DFT (r2SCAN) run on pseudo-hollandite TlCr5Se8, neutral Tl self-interstitial (Tl_i), 28-atom supercell, elemental reference states finished: formation energy = 1.0 eV
PET-OMat-S (machine-learned potential) run on Ca3Ni2Ga3 (P-1), neutral Ga on the Ni site (GaNi), 32-atom supercell, elemental reference states finished: formation energy = 0.1 eV
SevenNet-l3i5 (machine-learned potential) run on Ca8Y (I4/mmm), neutral Y on the Ca site (YCa) (next to 10 Ca and 2 Y), Ca-rich environment, 27 atoms per supercell finished: formation energy = -0.1 eV
DFT (PBEsol) run on RbAlSbH (R3m), neutral Sb vacancy, 32-atom cell, from the pure elements (remark: doubtful) finished: formation energy = 3.1 eV
r²SCAN+SOC run on Ti2RuAl3 (P63/mmc), neutral H interstitial (H_i), 36-atom supercell, elemental reference states finished: formation energy = -0.1 eV
DFT (PBEsol) run on TaW4MoN6 (P3m1), neutral missing W atom (VW) (site 1 of 4), 48-atom supercell, elemental reference states finished: formation energy = 1.4 eV
hybrid DFT (HSE06) run on Ba2Pd4ZnIn3 (C222), neutral missing Ba atom (VBa), 30-atom supercell, elemental reference states (remark: doubtful: it includes the strain energy of another functional's geometry) finished: formation energy = 2.7 eV
PET-MAD-S 1.6 (machine-learned potential) run on Al3PAsSb (C2221), neutral Sb on the P site (SbP), 24-atom supercell, elemental reference states finished: formation energy = 1.2 eV
hybrid DFT (HSE06) run on Ga2Al4As3Sb3 (P3m1), neutral Ga-on-As antisite (next to 1 Al and 3 Ga), 48-atom cell, from the pure elements (remark: doubtful: it includes the strain energy of another functional's geometry) finished: formation energy = 2.6 eV
DFT (PBEsol) run on inverse trirutile Cr2WO6 (P42/mnm), neutral W-on-Cr antisite, 36-atom cell, from the pure elements (remark: not the ground state) finished: formation energy = 0.6 eV
BEEF-vdW run on Co3Pd (P4/mmm), neutral O interstitial (O_i), Co-rich environment, 32 atoms per supercell (remark: doubtful: it includes the strain energy of another functional's geometry) finished: formation energy = 2.3 eV
DFT (PBEsol) run on Ag14GaSn (Amm2), neutral missing Ag atom (VAg) (site 7 of 7), 32-atom supercell, elemental reference states finished: formation energy = 0.8 eV
DFT (PBEsol) run on La2Pd5Ge2 (P4/mmm), neutral Ge-on-Pd antisite (14-fold site), 36-atom cell, from the pure elements finished: formation energy = 0.7 eV
r²SCAN+SOC run on HfGe3Si2N8 (R3m), neutral missing Ge atom (VGe), 28-atom supercell, elemental reference states (remark: doubtful: it includes the strain energy of another functional's geometry) finished: formation energy = 4.4 eV
DFT (PBEsol) run on BaSr2S3 (P-3m1), neutral missing Ba atom (VBa), 24-atom supercell, elemental reference states finished: formation energy = 7.3 eV
PET-OMat-S (machine-learned potential) run on ZrPdIn2 (P4/mmm), neutral In self-interstitial (In_i), 32-atom supercell, elemental reference states finished: formation energy = 4.2 eV
r²SCAN+SOC run on Ti4GaC2 (Cmcm), neutral missing Ga atom (VGa), 42-atom supercell, elemental reference states (remark: doubtful: it includes the strain energy of another functional's geometry) finished: formation energy = 2.7 eV
DFT (PBEsol) run on Ni5AlSe2, neutral Se on the Ni site (SeNi) (10-fold site) in a sheet, 32-atom supercell, elemental reference states finished: formation energy = 1.5 eV
r²SCAN+D3(BJ)-ATM+SOC run on Ti2W2C3 (R3m), neutral missing C atom (VC) (next to 6 Ti), 28-atom supercell, elemental reference states finished: formation energy = 1.8 eV
DFT (r2SCAN) run on Sc2GeTe (R-3m), neutral Sc on the Ge site (ScGe), 28-atom supercell, elemental reference states finished: formation energy = 4.5 eV
r²SCAN+D3(BJ) run on Y12In3Al (P4/mmm), neutral In vacancy (site 1 of 2), 32-atom cell, from the pure elements finished: formation energy = 4.3 eV
MACE-MPA-0 (machine-learned potential) run on Pb8S3SeTe4 (R-3m), neutral Se on the Pb site (SePb) (next to 3 S and 3 Te), 32-atom supercell, elemental reference states finished: formation energy = 1.8 eV
PET-MAD-S 1.6 (machine-learned potential) run on Y5Ge3 (Fmmm), neutral missing Ge atom (VGe) (9-fold site), Y-rich environment, 32 atoms per supercell finished: formation energy = 0.6 eV
SevenNet-0 (machine-learned potential) run on Ti2Nb2C3 (P-1), neutral Ti on the Nb site (TiNb), 28-atom supercell, elemental reference states finished: formation energy = -0.6 eV